ZnSnF4 in P-1, no. 2
functional: strained cells' levels (r²SCAN, without spin-orbit coupling)
electrons' deformation potential: 0.5 eV

Nd3AlO6 in Cmc21
functional: r2SCAN
remark: 4f levels left out
theoretical least direct gap: 4.81 eV

Ga3SiCN3 in Pm, no. 6
functional: HSE06
theoretical band gap: 3.85 eV

tetragonal thallium indium diselenide
functional: r²SCAN+rVV10
density: 7.11 g/cm³
energy above competing phases: -41 meV/atom
cohesive energy: 3.27 eV/atom
expt.: density = 7.18 g/cm³ (tetragonal, single crystal, 293 K)

LiCuAl2Se4 in I-4, no. 82
functional: r2SCAN
net moment: 0.00 μB per atom

calcium ferrate(VI) in I41/a, no. 88
functional: r2SCAN
energy of formation: -1.80 eV per atom

Nowotny–Juza lithium zinc phosphide
functional: HSEsol
energy of formation: -0.64 eV per atom

wurtzite-derived zinc silicon nitride, wavelength: 248, thickness: 2000, diameter: 80, bias: 5, gap: HSE06, bands: semilocal, electron mobility: 10000
functional: a device simulation on DFT inputs
remark: with an input set by hand
mobility of electrons in the photodiode: 10000 cm²/(V s)

La(CN2)F in Cmcm, no. 63
functional: r²SCAN+rVV10
density: 5.01 g/cm³
energy above competing phases: -30 meV/atom
cohesive energy: 6.43 eV/atom

BiScSe in P4/nmm, no. 129
functional: HSE06
theoretical band gap: 0.00 eV

NbSe2Br2 in P-1, no. 2
functional: derived from AMSET without the carriers' screening of phonons (r²SCAN's bands fitted to HSE06's, with spin-orbit coupling), and from the phonons' Boltzmann equation (r²SCAN+rVV10)
peak figure of merit with holes at 600 K for the lattice scaled from 300 K: 0.121

Hf2V2C3 in C2/m, no. 12
functional: r2SCAN
lowest plasma frequency of any direction: 2.56 eV
highest plasma frequency of any direction: 3.64 eV
plasma frequency along a: 3.23 eV
plasma frequency along b: 3.64 eV
plasma frequency along c: 2.74 eV
root-mean-square Fermi velocity: 3.74 10⁵ m/s